Relaxed structures from a DFT study of a Ge dangling bond (backed by three Ge) near the interface of GeO2 on Ge(110)

They can include metastable forms and reference structures, such as a clean host or a free molecule. Learned potentials proposed many of the starting structures, and made any amorphous part.

A periodic cell (Ge254H7O142, net moment 1 μB), relaxed in HSE06:
403
Lattice="11.3532 12.0419 0 -11.3532 12.0419 0 -0.2367 0.3268 27.2834" pbc="T T T"
Ge -2.879 6.132 0.75
Ge -8.585 14.15 0.7
Ge 2.767 14.151 0.701
Ge -2.88 18.174 0.75
Ge 2.615 6.171 0.768
Ge -8.696 10.078 0.808
Ge -2.957 10.116 0.806
Ge 2.655 10.079 0.809
Ge 8.396 10.116 0.804
Ge -10.024 12.176 0.848
Ge 1.328 12.176 0.849
Ge 2.615 18.213 0.77
Ge 1.32 4.079 0.886
Ge -4.269 12.165 0.925
Ge 7.084 12.165 0.925
Ge -4.099 16.034 0.878
Ge 7.255 16.033 0.876
Ge 1.319 16.121 0.888
Ge -4.3 8.109 1.046
Ge 1.188 8.142 1.046
Ge 7.052 8.11 1.045
Ge -2.706 14.002 0.972
Ge 8.648 14.001 0.971
Ge 1.188 20.184 1.046
Ge 4.226 6.106 2.719
Ge -7.105 14.165 2.707
Ge 4.248 14.165 2.707
Ge 4.226 18.148 2.72
Ge -1.481 6.108 2.828
Ge -7.193 10.106 2.814
Ge -1.54 10.143 2.839
Ge 4.159 10.106 2.814
Ge -5.772 12.114 2.835
Ge 5.581 12.114 2.834
Ge -5.644 16.148 2.811
Ge 5.709 16.147 2.809
Ge -1.482 18.15 2.828
Ge -1.54 22.185 2.837
Ge -0.012 0.047 2.911
Ge -0.015 4.13 2.939
Ge -0.013 12.089 2.911
Ge -0.016 16.173 2.939
Ge -1.356 2.089 2.965
Ge -5.734 8.117 2.993
Ge -0.131 8.144 3.047
Ge 5.619 8.117 2.992
Ge -1.357 14.132 2.965
Ge -0.132 20.186 3.048
Ge 2.836 6.108 4.796
Ge -4.34 12.135 4.839
Ge 7.013 12.136 4.838
Ge -8.536 14.147 4.754
Ge 2.816 14.147 4.754
Ge 2.835 18.15 4.797
Ge 1.415 4.119 4.901
Ge -2.898 6.105 4.855
Ge 1.391 8.105 4.939
Ge -8.546 10.106 4.863
Ge -2.913 10.141 4.864
Ge 2.807 10.106 4.862
Ge 8.44 10.142 4.862
Ge -9.938 12.117 4.882
Ge 1.415 12.116 4.882
Ge -2.897 14.135 4.869
Ge 8.456 14.135 4.867
Ge -4.314 16.148 4.871
Ge 7.038 16.148 4.869
Ge 1.414 16.161 4.901
Ge -2.897 18.147 4.855
Ge 1.391 20.147 4.941
Ge -4.31 8.118 4.971
Ge 7.043 8.118 4.971
Ge 4.225 6.117 6.841
Ge -1.464 10.123 6.848
Ge -5.732 12.141 6.846
Ge 5.621 12.141 6.843
Ge -7.152 14.145 6.803
Ge 4.199 14.145 6.803
Ge 4.224 18.159 6.843
Ge -1.463 22.166 6.846
Ge -1.461 2.1 6.857
Ge -0.038 4.109 6.88
Ge -1.467 6.108 6.868
Ge -0.048 8.109 6.911
Ge -7.128 10.117 6.865
Ge 4.224 10.116 6.864
Ge -11.394 12.134 6.861
Ge -0.041 12.133 6.862
Ge -1.461 14.141 6.858
Ge -5.723 16.145 6.868
Ge 5.629 16.145 6.868
Ge -0.039 16.151 6.881
Ge -1.467 18.151 6.869
Ge -0.048 20.152 6.912
Ge -5.711 8.114 6.97
Ge 5.642 8.114 6.969
Ge 2.801 6.117 8.849
Ge -8.573 10.118 8.849
Ge 2.78 10.117 8.847
Ge -4.283 12.138 8.82
Ge 7.069 12.139 8.816
Ge -8.581 14.144 8.813
Ge 2.771 14.143 8.812
Ge 1.371 4.124 8.887
Ge -2.865 6.109 8.903
Ge 1.366 8.105 8.902
Ge -2.877 10.118 8.86
Ge 8.475 10.12 8.858
Ge -9.991 12.13 8.869
Ge 1.362 12.13 8.87
Ge -2.867 14.147 8.858
Ge 8.485 14.148 8.856
Ge 7.061 16.15 8.863
Ge -4.288 16.15 8.862
Ge 1.369 16.166 8.888
Ge -2.863 18.154 8.904
Ge 2.798 18.159 8.852
Ge 1.364 20.149 8.905
Ge -4.289 8.107 8.97
Ge 7.064 8.108 8.97
Ge -1.44 2.135 10.848
Ge -7.115 10.109 10.815
Ge 4.238 10.109 10.813
Ge -5.726 12.128 10.785
Ge 5.626 12.128 10.78
Ge -7.137 14.143 10.793
Ge 4.211 14.14 10.794
Ge -5.727 16.147 10.838
Ge 5.619 16.146 10.84
Ge -0.037 4.138 10.902
Ge 4.211 6.106 10.87
Ge -0.028 8.114 10.918
Ge -1.457 10.103 10.855
Ge -0.062 12.129 10.872
Ge -1.44 14.176 10.85
Ge -0.037 16.18 10.904
Ge 4.204 18.149 10.874
Ge -0.031 20.16 10.924
Ge -1.456 22.149 10.858
Ge -0.061 24.173 10.873
Ge -1.496 6.124 10.96
Ge -5.714 8.105 10.989
Ge 5.642 8.107 10.989
Ge -1.496 18.167 10.964
Ge -4.192 12.13 12.678
Ge 7.157 12.13 12.673
Ge -8.451 10.152 12.842
Ge 2.901 10.151 12.836
Ge -9.933 12.096 12.819
Ge 1.411 12.092 12.827
Ge -8.561 14.123 12.785
Ge 2.787 14.116 12.787
Ge -2.891 14.177 12.809
Ge 8.459 14.176 12.804
Ge 1.368 4.085 12.916
Ge 2.8 6.106 12.886
Ge 1.452 8.146 12.886
Ge -2.86 10.08 12.854
Ge 8.495 10.086 12.874
Ge -4.409 16.142 12.894
Ge 1.367 16.124 12.92
Ge 6.942 16.14 12.892
Ge 2.792 18.15 12.894
Ge 1.441 20.199 12.896
Ge -2.981 6.109 12.974
Ge -2.981 18.154 12.976
Ge -4.368 8.148 13.086
Ge 6.987 8.152 13.087
Ge -5.481 12.301 14.683
Ge 5.868 12.297 14.679
Ge -1.494 1.947 14.796
Ge -0.038 8.066 14.824
Ge -1.454 10.043 14.841
Ge -6.993 10.379 14.838
Ge 4.356 10.377 14.832
Ge -0.05 12.017 14.783
Ge -1.496 13.987 14.805
Ge -7.148 14.078 14.775
Ge 4.199 14.073 14.777
Ge -0.046 24.063 14.778
Ge -0.158 4.004 14.871
Ge -1.454 6.077 14.909
Ge -0.159 16.046 14.875
Ge -5.908 16.187 14.886
Ge 5.445 16.18 14.885
Ge -1.459 18.118 14.915
Ge -0.058 20.118 14.85
Ge -1.479 22.108 14.889
Ge 4.142 6.243 14.957
Ge 4.143 18.28 14.959
Ge -5.838 8.259 15.181
Ge 5.517 8.262 15.181
H -2.345 10.033 16.085
O -8.204 10.7 16.081
O 3.147 10.697 16.079
O -4.322 12.389 16.069
O 7.036 12.373 16.057
O -8.224 13.669 16.131
O 3.111 13.663 16.124
O -4.632 16.02 16.11
O 6.723 16.004 16.106
O 3.006 6.218 16.323
O -10.551 11.99 16.335
O 0.792 11.971 16.343
O 3.016 18.253 16.332
O 0.828 4.054 16.352
O 0.804 8.109 16.389
O 0.825 16.104 16.357
O 0.813 20.145 16.396
O -2.276 6.327 16.475
O -2.28 18.361 16.482
Ge -8.868 12.165 16.741
Ge 2.477 12.157 16.741
Ge 8.466 13.247 16.653
Ge -2.892 13.261 16.667
O -5.215 8.187 16.854
O 6.141 8.197 16.853
H -5.016 11.439 17.209
H 6.335 11.44 17.203
Ge 2.026 7.283 17.288
Ge 2.035 19.319 17.294
O -5.719 10.908 17.633
O 5.635 10.918 17.643
O 9.236 12.039 17.712
O -2.129 12.059 17.736
O -0.244 1.92 17.758
O -0.24 13.966 17.762
Ge -4.452 15.734 17.816
Ge 6.907 15.719 17.812
Ge 0.239 3.568 17.919
O -3.358 14.402 17.911
O 7.995 14.381 17.904
Ge 0.24 15.615 17.925
Ge -2.212 5.806 18.135
O 2.921 8.537 18.08
Ge -2.212 17.85 18.145
O 2.931 20.574 18.082
Ge -5.247 9.345 18.193
Ge 6.107 9.353 18.194
O 2.725 12.273 18.45
O -1.091 4.535 18.454
O -3.78 5.118 18.517
O 1.305 6.308 18.535
O -8.624 12.276 18.45
O -1.088 16.581 18.467
O -3.783 17.17 18.528
O 1.313 18.348 18.544
O -5.924 15.236 18.601
O 5.435 15.226 18.602
O -3.628 9.284 18.845
Ge 10.415 12.737 18.8
Ge -0.938 12.751 18.813
O 7.723 9.289 18.852
O 1.524 3.595 19.077
O 1.529 15.635 19.08
O -1.874 7.122 19.236
O -1.873 19.168 19.242
O 0.151 11.524 19.39
O 0.157 23.559 19.382
O 3.813 5.264 19.469
O 3.821 17.301 19.47
Ge 2.076 5.154 19.601
O -6.263 9.059 19.579
O 5.085 9.058 19.575
Ge 2.084 17.192 19.607
Ge -7.972 8.871 19.731
Ge 3.377 8.873 19.728
Ge -9.518 11.709 19.828
Ge 1.832 11.71 19.831
Ge -3.085 8.115 20.009
Ge -6.565 15.977 20.039
Ge 4.795 15.97 20.038
Ge -3.086 20.161 20.014
O 9.859 13.649 20.16
O -1.485 13.669 20.171
O -4.413 7.073 20.42
O -8.882 10.196 20.384
O 2.466 10.196 20.385
O -4.415 19.12 20.428
O 3.13 7.616 20.896
O 3.134 19.656 20.899
O -7.678 15.081 21.01
O 3.681 15.078 21.011
O -5.203 16.404 21.026
O 6.157 16.4 21.024
O -9.401 12.852 21.132
O 1.952 12.854 21.133
O 1.494 5.423 21.214
O 1.504 17.459 21.22
O -3.842 12.776 21.349
O 7.504 12.78 21.351
O -2.585 8.944 21.466
O -2.584 20.987 21.471
Ge -4.67 5.887 21.639
Ge 9.003 13.611 21.648
Ge -4.674 17.931 21.643
O -6.679 12.522 21.675
O 4.67 12.515 21.68
Ge -2.35 13.616 21.654
Ge -8.019 13.609 21.861
Ge 3.334 13.608 21.863
Ge 1.968 6.912 21.97
Ge 1.972 18.952 21.973
O -2.622 3.211 22.083
O -2.638 15.254 22.093
O 0.557 7.907 22.183
O -5.055 10.383 22.196
O 6.299 10.382 22.199
O 0.56 19.944 22.185
Ge -5.121 12.126 22.331
Ge 6.23 12.125 22.334
O -6.001 6.513 22.586
O 5.348 6.515 22.59
O -3.27 5.718 22.676
O -3.276 17.761 22.683
Ge -3.632 9.525 22.753
Ge 7.721 9.524 22.758
O -1.329 12.996 22.915
O 10.025 12.992 22.908
O 0.023 10.531 23.036
O 0.022 22.569 23.034
Ge -2.718 4.251 23.456
O 2.66 6.476 23.511
O -8.472 13.924 23.515
O 2.879 13.925 23.516
Ge -2.722 16.296 23.465
O 2.665 18.519 23.515
Ge 0.248 8.906 23.569
Ge 0.249 20.945 23.569
O -2.797 10.736 23.652
O 8.556 10.737 23.658
Ge -1.247 11.494 23.749
Ge 10.107 11.492 23.747
O -4.134 8.269 23.827
O 7.218 8.269 23.832
O -4.97 12.77 23.947
O 6.381 12.77 23.95
Ge -5.6 7.359 24.041
Ge 5.75 7.36 24.044
O -1.163 4.514 24.199
O -1.163 16.556 24.199
O -1.198 8.373 24.426
O -6.792 15.934 24.372
O 4.561 15.935 24.371
O -1.197 20.413 24.427
O -6.895 8.409 24.586
O 4.455 8.41 24.587
O -3.917 15.784 24.634
O 7.435 15.779 24.62
O 1.575 8.733 24.717
O 1.575 20.775 24.717
O 1.751 4.245 24.815
Ge -8.291 15.124 24.769
Ge 3.062 15.125 24.769
O 1.751 16.287 24.816
Ge 2.037 7.05 25.021
H -7.366 12.27 25.021
H 3.984 12.27 25.023
Ge 2.038 19.092 25.024
O 0.181 2.139 25.171
O 0.182 14.181 25.173
Ge -5.398 16.494 25.245
Ge 5.959 16.491 25.239
Ge 0.073 3.89 25.257
O -5.231 6.18 25.258
Ge -5.894 12.181 25.324
Ge 5.457 12.182 25.326
Ge 0.073 15.932 25.258
O -5.236 18.224 25.262
O -0.903 11.651 25.438
O 10.455 11.651 25.436
O 0.445 6.386 25.486
O 0.446 18.428 25.488
O -5.37 10.52 25.622
O 5.98 10.521 25.623
Ge -0.903 7.46 25.889
Ge -0.903 19.501 25.891
Ge -6.592 9.349 26.036
Ge 4.758 9.35 26.037
O -8.129 14.352 26.332
O 3.225 14.354 26.333
Ge -0.504 1.046 26.362
O 3.069 6.749 26.389
Ge -0.506 13.088 26.363
O 3.07 18.793 26.392
O -2.272 6.563 26.45
O -2.271 18.604 26.451
O -7.972 10.254 26.591
O 3.378 10.256 26.591
H -2.31 10.41 26.85
H 9.042 10.41 26.847
O -5.414 13.022 26.767
O 5.937 13.023 26.769
O -2.008 13.892 26.803
O 9.345 13.89 26.803
O -5.588 16.1 26.92
O 5.771 16.097 26.914
O -0.226 4.235 26.955
O -0.227 16.278 26.956
O -5.941 8.289 27.231
O 5.408 8.29 27.232
O -0.404 8.547 27.157
O -0.404 20.589 27.158

A periodic cell (Ge254H7O142, charge -1), relaxed in HSE06:
403
Lattice="11.3532 12.0419 0 -11.3532 12.0419 0 -0.2367 0.3268 27.2834" pbc="T T T"
Ge -8.585 14.149 0.7
Ge 2.77 14.15 0.699
Ge -2.88 6.132 0.751
Ge 2.616 6.17 0.767
Ge -8.697 10.078 0.809
Ge -2.957 10.116 0.807
Ge 2.658 10.077 0.808
Ge 8.396 10.115 0.805
Ge 1.33 12.176 0.85
Ge -2.878 18.173 0.75
Ge 2.617 18.212 0.767
Ge 1.321 4.078 0.889
Ge -10.025 12.175 0.85
Ge -4.269 12.165 0.926
Ge 7.084 12.164 0.925
Ge -4.099 16.033 0.878
Ge 7.253 16.033 0.882
Ge 1.321 16.12 0.888
Ge -4.302 8.109 1.046
Ge 1.189 8.141 1.045
Ge 7.052 8.108 1.045
Ge -2.705 14.001 0.972
Ge 8.647 14 0.97
Ge 1.189 20.182 1.045
Ge 4.226 6.104 2.72
Ge -7.106 14.163 2.708
Ge 4.248 14.163 2.708
Ge 4.226 18.146 2.721
Ge -1.482 6.107 2.829
Ge -7.194 10.105 2.815
Ge -1.54 10.142 2.84
Ge 4.16 10.105 2.814
Ge -5.772 12.113 2.835
Ge 5.582 12.113 2.836
Ge -5.644 16.145 2.811
Ge 5.71 16.146 2.815
Ge -1.481 18.149 2.828
Ge -1.541 22.183 2.838
Ge -0.013 0.045 2.913
Ge -0.015 4.128 2.94
Ge -0.012 12.088 2.912
Ge -0.014 16.171 2.939
Ge -1.359 2.088 2.965
Ge -5.735 8.115 2.994
Ge -0.13 8.142 3.047
Ge 5.619 8.115 2.993
Ge -1.357 14.131 2.966
Ge -0.131 20.184 3.047
Ge 2.835 6.105 4.798
Ge -4.34 12.134 4.84
Ge 7.013 12.132 4.842
Ge -8.537 14.144 4.756
Ge 2.817 14.146 4.755
Ge 2.835 18.149 4.798
Ge 1.414 4.116 4.903
Ge -2.897 6.103 4.857
Ge 1.391 8.103 4.941
Ge -8.547 10.104 4.864
Ge -2.912 10.139 4.865
Ge 2.807 10.104 4.864
Ge 8.442 10.139 4.865
Ge -9.941 12.114 4.885
Ge 1.415 12.115 4.883
Ge -2.897 14.133 4.87
Ge 8.457 14.132 4.871
Ge -4.315 16.147 4.872
Ge 7.039 16.145 4.875
Ge 1.414 16.159 4.902
Ge -2.896 18.145 4.856
Ge 1.389 20.145 4.942
Ge -4.31 8.116 4.973
Ge 7.043 8.116 4.972
Ge 4.225 6.115 6.843
Ge -1.463 10.121 6.85
Ge -5.733 12.138 6.846
Ge -7.154 14.142 6.806
Ge 4.201 14.141 6.805
Ge 4.224 18.156 6.845
Ge -1.462 2.096 6.862
Ge -0.038 4.105 6.884
Ge -1.467 6.104 6.872
Ge -0.047 8.106 6.913
Ge -7.131 10.114 6.866
Ge 4.225 10.114 6.865
Ge -11.395 12.129 6.867
Ge -0.041 12.131 6.864
Ge 5.623 12.139 6.85
Ge -1.46 14.14 6.86
Ge -5.723 16.142 6.87
Ge -0.037 16.149 6.883
Ge 5.629 16.143 6.872
Ge -1.468 18.148 6.872
Ge -0.048 20.15 6.916
Ge -1.467 22.163 6.854
Ge -5.712 8.111 6.971
Ge 5.643 8.111 6.971
Ge -8.577 10.114 8.848
Ge -4.284 12.136 8.821
Ge 7.07 12.133 8.825
Ge -8.584 14.138 8.815
Ge 2.775 14.14 8.816
Ge 1.37 4.12 8.892
Ge -2.865 6.106 8.907
Ge 2.802 6.113 8.854
Ge 1.368 8.103 8.904
Ge -2.878 10.116 8.86
Ge 2.782 10.115 8.851
Ge 8.479 10.117 8.871
Ge -9.996 12.128 8.877
Ge 1.364 12.127 8.871
Ge -2.869 14.145 8.859
Ge 8.485 14.143 8.863
Ge -4.292 16.147 8.866
Ge 7.06 16.145 8.868
Ge 1.372 16.162 8.89
Ge -2.866 18.151 8.908
Ge 2.797 18.159 8.853
Ge 1.36 20.145 8.911
Ge -4.29 8.103 8.971
Ge 7.064 8.108 8.971
Ge -7.119 10.105 10.814
Ge 4.247 10.106 10.812
Ge -5.731 12.123 10.784
Ge 5.643 12.12 10.803
Ge -7.15 14.133 10.803
Ge 4.22 14.131 10.797
Ge -1.439 14.177 10.85
Ge -5.736 16.137 10.842
Ge 5.616 16.146 10.843
Ge -1.444 2.123 10.857
Ge -0.041 4.128 10.907
Ge 4.217 6.107 10.873
Ge -0.028 8.111 10.919
Ge -1.457 10.101 10.855
Ge -0.062 12.128 10.873
Ge -0.041 16.185 10.902
Ge 4.197 18.148 10.881
Ge -0.034 20.169 10.927
Ge -1.478 22.145 10.883
Ge -0.066 24.157 10.879
Ge -1.496 6.118 10.966
Ge -5.718 8.102 10.986
Ge 5.652 8.107 10.999
Ge -1.499 18.173 10.965
Ge -4.196 12.131 12.676
Ge 7.197 12.085 12.685
Ge -8.478 10.146 12.821
Ge 2.912 10.15 12.838
Ge 1.417 12.089 12.825
Ge -8.591 14.091 12.789
Ge 2.782 14.122 12.779
Ge -2.896 14.177 12.805
Ge 8.456 14.163 12.817
Ge 1.366 4.074 12.921
Ge 2.799 6.097 12.884
Ge 1.46 8.144 12.881
Ge -2.865 10.079 12.851
Ge -9.983 12.072 12.86
Ge -4.408 16.145 12.892
Ge 1.365 16.128 12.915
Ge 6.942 16.131 12.893
Ge 2.768 18.17 12.89
Ge 1.399 20.202 12.927
Ge -2.987 6.105 12.977
Ge 8.607 10.087 12.978
Ge -2.978 18.155 12.983
Ge -4.371 8.147 13.083
Ge 7.032 8.185 13.074
Ge -5.494 12.301 14.677
Ge 5.879 12.309 14.675
Ge -1.453 1.869 14.77
Ge -0.038 8.054 14.812
Ge -1.45 10.036 14.833
Ge -7.014 10.383 14.808
Ge 4.373 10.38 14.836
Ge -0.052 12.018 14.777
Ge -1.492 13.995 14.796
Ge -7.168 14.074 14.771
Ge 4.201 14.074 14.761
Ge -0.129 23.871 14.795
Ge -0.173 3.965 14.865
Ge -1.447 6.056 14.903
Ge 4.153 6.253 14.948
Ge -0.17 16.071 14.861
Ge -5.919 16.181 14.877
Ge 5.428 16.193 14.875
Ge -1.421 18.174 14.896
Ge 4.13 18.292 14.948
Ge -0.132 20.267 14.859
Ge -5.849 8.273 15.173
Ge 5.545 8.263 15.159
Ge -1.778 22.087 15.287
H -2.339 10.024 16.078
O -8.198 10.703 16.078
O 3.141 10.693 16.065
O -4.327 12.383 16.061
O 6.976 12.466 16.104
O -8.248 13.665 16.124
O 3.115 13.661 16.113
O -4.646 16.004 16.104
O 6.702 16.073 16.105
O 3.026 6.231 16.326
O -10.578 11.96 16.334
O 0.791 11.973 16.338
O 0.822 16.107 16.343
O 3.019 18.268 16.335
O 0.809 4.067 16.351
O 0.805 8.106 16.378
O 0.796 20.159 16.387
O -2.244 6.324 16.482
O -2.28 18.333 16.463
Ge 8.47 13.269 16.645
Ge -8.901 12.157 16.723
Ge 2.478 12.156 16.728
Ge -2.895 13.257 16.652
O -5.214 8.229 16.844
O 6.128 8.174 16.851
H -5.029 11.464 17.217
H 6.319 11.459 17.207
Ge 2.034 7.294 17.278
Ge 2.019 19.34 17.273
O 5.623 10.902 17.613
O -5.714 10.952 17.69
O -2.124 12.06 17.725
O -0.228 1.922 17.772
O 9.191 12.079 17.765
O -0.231 13.97 17.76
Ge -4.451 15.728 17.808
Ge 6.918 15.756 17.799
Ge 0.242 3.574 17.922
O -3.358 14.395 17.902
O 8.049 14.458 17.869
Ge 0.245 15.622 17.911
Ge -2.192 5.814 18.145
O 2.908 8.558 18.078
Ge -2.208 17.844 18.126
O 2.921 20.586 18.075
Ge 6.108 9.344 18.174
Ge -5.25 9.37 18.195
O -8.648 12.275 18.436
O 2.728 12.273 18.438
O -1.065 4.554 18.495
O -3.77 5.147 18.524
O 1.321 6.322 18.534
O -1.079 16.583 18.473
O -3.777 17.161 18.521
O 1.316 18.364 18.536
O -5.919 15.23 18.605
O 5.46 15.233 18.602
O 7.72 9.29 18.846
Ge -0.936 12.754 18.8
Ge 10.402 12.762 18.818
O -3.632 9.293 18.851
O 1.545 3.602 19.063
O 1.543 15.645 19.059
O -1.865 7.138 19.242
O -1.877 19.164 19.228
O 0.154 11.529 19.387
O 0.133 23.574 19.407
O 3.827 5.271 19.476
O 3.832 17.309 19.464
Ge 2.088 5.161 19.592
O -6.269 9.058 19.576
O 5.088 9.059 19.564
Ge 2.092 17.204 19.586
Ge -7.98 8.88 19.72
Ge 3.38 8.882 19.722
Ge -9.533 11.714 19.819
Ge 1.836 11.715 19.82
Ge -3.083 8.125 20.009
Ge -6.558 15.976 20.039
Ge 4.805 15.978 20.03
Ge -3.087 20.157 19.998
O -1.481 1.649 20.18
O -1.487 13.665 20.164
O -4.41 7.087 20.438
O -8.892 10.203 20.379
O 2.476 10.208 20.386
O -4.416 19.119 20.424
O 3.135 7.63 20.898
O 3.134 19.67 20.898
O -7.671 15.084 21.014
O 3.694 15.081 21.003
O -5.196 16.4 21.029
O 6.16 16.408 21.027
O -9.401 12.856 21.126
O 1.958 12.863 21.122
O 1.504 5.427 21.206
O 1.513 17.462 21.204
O -3.843 12.778 21.349
O 7.517 12.77 21.348
O -2.581 8.953 21.469
O -2.584 20.981 21.46
Ge -4.668 5.893 21.645
Ge -2.348 13.615 21.647
Ge -4.67 17.93 21.638
O -6.68 12.52 21.677
O 4.677 12.517 21.676
Ge 9.003 13.619 21.657
Ge -8.021 13.61 21.855
Ge 3.341 13.613 21.852
Ge 1.973 6.916 21.963
Ge 1.974 18.953 21.963
O -2.654 3.207 22.109
O -2.63 15.253 22.09
O 0.557 7.905 22.182
O -5.054 10.385 22.2
O 6.299 10.38 22.195
O 0.556 19.939 22.182
Ge -5.122 12.129 22.33
Ge 6.236 12.123 22.328
O -6.003 6.513 22.592
O 5.351 6.511 22.587
O -3.275 5.722 22.692
Ge 7.723 9.52 22.746
O -3.272 17.761 22.68
Ge -3.631 9.527 22.754
O -1.328 12.993 22.909
O 10.024 12.995 22.917
O 0.023 10.529 23.035
O 0.024 22.568 23.034
Ge -2.726 4.255 23.474
O 2.66 6.477 23.507
O -8.473 13.923 23.511
O 2.886 13.929 23.507
Ge -2.721 16.295 23.46
O 2.662 18.518 23.507
Ge 0.248 8.904 23.566
O 8.558 10.732 23.648
Ge 0.248 20.943 23.564
O -2.796 10.737 23.659
Ge -1.246 11.494 23.747
Ge 10.107 11.49 23.746
O -4.136 8.272 23.829
O 7.219 8.269 23.825
O -4.968 12.773 23.947
O 6.388 12.768 23.945
Ge -5.603 7.364 24.043
Ge 5.753 7.36 24.039
O -1.162 4.511 24.201
O -1.163 16.555 24.199
O -1.198 8.37 24.425
O -6.793 15.934 24.372
O 4.561 15.939 24.375
O -1.198 20.411 24.424
O -6.898 8.414 24.585
O 4.458 8.41 24.584
O -3.918 15.782 24.627
O 7.436 15.791 24.65
O 1.574 8.732 24.714
O 1.574 20.772 24.713
O 1.751 4.243 24.813
Ge -8.291 15.122 24.766
Ge 3.064 15.125 24.765
O 1.751 16.287 24.811
Ge 2.037 7.049 25.018
H -7.365 12.273 25.019
H 3.989 12.272 25.017
Ge 2.037 19.089 25.017
O 0.184 2.136 25.174
O 0.182 14.181 25.171
Ge -5.397 16.494 25.242
Ge 0.074 3.887 25.26
O -5.238 6.189 25.265
Ge -5.893 12.184 25.323
Ge 5.461 12.181 25.321
Ge 0.074 15.933 25.257
Ge 5.952 16.501 25.252
O -5.234 18.224 25.258
O 10.452 11.648 25.436
O -0.897 11.652 25.436
O 0.445 6.386 25.483
O 0.444 18.425 25.482
O -5.372 10.523 25.621
O 5.982 10.521 25.619
Ge -0.902 7.459 25.889
Ge -0.902 19.499 25.888
Ge 4.76 9.349 26.034
Ge -6.595 9.353 26.036
O -8.13 14.351 26.331
O 3.222 14.351 26.328
Ge -0.505 1.042 26.364
O -2.271 6.563 26.45
O 3.069 6.748 26.386
Ge -0.503 13.088 26.363
O -2.271 18.604 26.449
O 3.069 18.789 26.386
O -7.975 10.258 26.589
O 3.379 10.254 26.589
H -2.313 10.408 26.849
H 9.038 10.407 26.846
O -5.412 13.024 26.766
O 5.94 13.022 26.764
O -2.007 13.89 26.802
O 9.345 13.89 26.801
O -5.585 16.1 26.917
O 5.758 16.107 26.926
O -0.225 4.235 26.956
O -0.225 16.277 26.955
O -5.944 8.293 27.23
O 5.412 8.288 27.227
O -0.401 8.548 27.154
O -0.401 20.588 27.153
